Calculated properties

- a bilayer of MoSSe (S-Mo-Se from the bottom) on MoSSe (Se-Mo-S from the bottom) with its upper layer shifted 1/6 of the cell's long diagonal from AbA AbA stacking, under a vertical pressure of 4 GPa, sites lettered from the bottom, anions in capitals, AbA BcB is at 1/3: r2SCAN+rVV10 (remark: not checked against measurements) energy (enthalpy) relative to AbA BcB stacking 123.92 meV per unit cell, interlayer spacing between the facing atomic planes 3.056 Å, electrostatic potential step (vacuum above minus below) -23.9 mV